[r2SCAN+rVV10] ZB Zn0.67Mg0.33O containing cerium dopants on 2.08% of cation sites and compensating cation vacancies at a site fraction of 2.08%, fully relaxed, single Zn30Mg16CeO48 SQS: volume per cation site = 23.46 Å³
[r2SCAN+rVV10] Sr-substituted polar orthorhombic HfO2 with Sr on 3.12% of cation sites and 1.56% of the O sites vacant to compensate it, epitaxially strained to the (001) plane of the polar phase at +2% biaxial strain, in its own lowest-energy orientation, single Hf31SrO63 SQS: volume per cation site = 34.03 Å³, mean in-plane stress (positive if tensile) = 5.6 GPa